gas-phase dissociative ionization e⁻ + InPhCl2 → InPhCl⁺ + Cl + 2 e⁻ by r2SCAN-D4//ωB97X-D3(BJ) (remark: not checked against measurements) → thermochemical reaction threshold ΔE(0 K) 10.73 eV
gas-phase dissociative electron attachment e⁻ + Mo(dmae) → Mo⁻ + dmae, dmae: 2-dimethylaminoethoxo by ωB97M-V//ωB97X-D3(BJ) (remark: not checked against measurements) → thermochemical reaction threshold ΔE(0 K) 2.68 eV
the gas-phase dissociative ionization e⁻ + Rh(acac)(C2H4) → Rh(acac) + C2H4⁺ + 2 e⁻, acac: acetylacetonato by B2GP-PLYP-D3(BJ)//ωB97X-D3(BJ) (remark: not checked against measurements; a ground state's spin is unsure) → thermochemical reaction threshold ΔE(0 K) 12.37 eV
the gas-phase dissociative electron attachment e⁻ + NbO(OH)2 → Nb(OH)2⁻ + O by r2SCAN-D4//ωB97X-D3(BJ) (remark: not checked against measurements) → thermochemical reaction threshold ΔE(0 K) 7.20 eV
gas-phase dissociative electron attachment e⁻ + 1-C4H8 → allyl + CH3⁻, parent molecule: 1-butene, allyl: allyl radical by CCSD(T)//ωB97X-D3(BJ) (remark: not checked against measurements) → thermochemical reaction threshold ΔE(0 K) 3.11 eV
gas-phase dissociative ionization e⁻ + TiMeF3 → TiMeF2⁺ + F + 2 e⁻ by B2GP-PLYP-D3(BJ)//ωB97X-D3(BJ) (remark: not checked against measurements) → thermochemical reaction threshold ΔE(0 K) 14.39 eV
gas-phase electron-impact dissociative ionization e + SiH₂(PH₃) → SiH₂⁺ + PH₃ + 2e by r2SCAN-D4//ωB97X-D3(BJ) (remark: not checked against measurements) → thermochemical reaction threshold ΔE(0 K) 10.12 eV
gas-phase negative ion formation via e⁻ + CoOCl₂ → CoCl₂ + O⁻ by ωB97M-V//ωB97X-D3(BJ) (remark: not checked against measurements; unsure, as CCSD(T) disagrees) → thermochemical reaction threshold ΔE(0 K) -0.18 eV
gas-phase dissociative electron attachment e⁻ + SeHEt → SeEt + H⁻ by r2SCAN-D4//ωB97X-D3(BJ) (remark: not checked against measurements) → thermochemical reaction threshold ΔE(0 K) 2.48 eV
the gas-phase dissociative electron attachment e⁻ + CuCl(vtms) → CuCl⁻ + SiMe3(vinyl), vtms: vinyltrimethylsilane by PBE0-D3(BJ)//ωB97X-D3(BJ) (remark: not checked against measurements) → thermochemical reaction threshold ΔE(0 K) 0.49 eV
gas-phase negative ion formation via e⁻ + WOCl₄ → WOCl₃ + Cl⁻ by CCSD(T)//ωB97X-D3(BJ) (remark: not checked against measurements; some of this molecule's thresholds have a large triples correction) → thermochemical reaction threshold ΔE(0 K) -0.65 eV
the gas-phase dissociative ionization e⁻ + W(O)H → WH⁺ + O + 2 e⁻ by r2SCAN-D4//ωB97X-D3(BJ) (remark: not checked against measurements) → thermochemical reaction threshold ΔE(0 K) 15.43 eV
the gas-phase dissociative electron attachment e⁻ + Mg(thd)2 → Mg(thd)⁻ + thd, thd: 2,2,6,6-tetramethyl-3,5-heptanedionato by PBE0-D3(BJ)//ωB97X-D3(BJ) (remark: not checked against measurements) → thermochemical reaction threshold ΔE(0 K) 4.78 eV
PH₃⁺ + CuCl + 2e⁻ fragmentation channel of gas-phase CuCl(PH₃) under electron impact by PBE0-D3(BJ)//ωB97X-D3(BJ) (remark: not checked against measurements) → thermochemical reaction threshold ΔE(0 K) 11.49 eV
gas-phase dissociative electron attachment e⁻ + IrCp(CO)(NMe3) → IrCp(CO)⁻ + NMe3 by B2GP-PLYP-D3(BJ)//ωB97X-D3(BJ) (remark: not checked against measurements) → thermochemical reaction threshold ΔE(0 K) 0.20 eV
gas-phase dissociative ionization e⁻ + SnH3(vinyl) → SnH2(vinyl)⁺ + H + 2 e⁻ by ωB97M-V//ωB97X-D3(BJ) (remark: not checked against measurements) → thermochemical reaction threshold ΔE(0 K) 10.16 eV
gas-phase ion-pair formation e⁻ + Hacac → CH3CCHC(O)CH3⁺ + OH⁻ + e⁻, parent molecule: acetylacetone (enol) by B2GP-PLYP-D3(BJ)//ωB97X-D3(BJ) (remark: not checked against measurements) → thermochemical reaction threshold ΔE(0 K) 10.82 eV
gas-phase dissociative electron attachment e⁻ + Ti(NMe2)(OH) → Ti(OH)⁻ + NMe2 by B2GP-PLYP-D3(BJ)//ωB97X-D3(BJ) (remark: not checked against measurements) → thermochemical reaction threshold ΔE(0 K) 2.96 eV
ionizing collision of an electron with a free CF₂BrI molecule producing CF₂I + Br⁺ + 2e by CCSD(T)//ωB97X-D3(BJ) → thermochemical reaction threshold ΔE(0 K) 14.34 eV
the gas-phase dissociative ionization e⁻ + IrF2Cl → IrFCl⁺ + F + 2 e⁻ by CCSD(T)//ωB97X-D3(BJ) (remark: not checked against measurements) → thermochemical reaction threshold ΔE(0 K) 13.46 eV
electron-induced heterolytic cleavage WO₂Cl → WOCl⁺ + O⁻ in the gas phase by CCSD(T)//ωB97X-D3(BJ) (remark: not checked against measurements; some of this molecule's thresholds have a large triples correction) → thermochemical reaction threshold ΔE(0 K) 14.25 eV
reaction Nb(NH₂)₃(g) + e⁻ → Nb(NH₂)₂⁺(g) + NH₂⁻(g) + e⁻ by r2SCAN-D4//ωB97X-D3(BJ) (remark: not checked against measurements) → thermochemical reaction threshold ΔE(0 K) 9.50 eV
the gas-phase dissociative ionization e⁻ + AlCl3(PMe3) → AlCl2(PMe3)⁺ + Cl + 2 e⁻ by ωB97M-V//ωB97X-D3(BJ) (remark: not checked against measurements) → thermochemical reaction threshold ΔE(0 K) 10.92 eV
gas-phase ion-pair formation e⁻ + NEtMe → CH3NCHCH3⁺ + H⁻ + e⁻, parent molecule: ethylmethylaminyl radical by B2GP-PLYP-D3(BJ)//ωB97X-D3(BJ) (remark: not checked against measurements) → thermochemical reaction threshold ΔE(0 K) 9.37 eV